Task: estimate the HSE06@PBE result for pyrochlore yttrium hafnate (Fd-3m) (under an applied pressure of 8 GPa).
Answer: calculated smallest direct gap 4.811 eV

Task: estimate the revPBE result for Hf1 O8 Si3 (P2/m) (at the lattice parameters of GeSi3O8).
Answer: hole mass (harmonic mean over directions) 1.671 m_e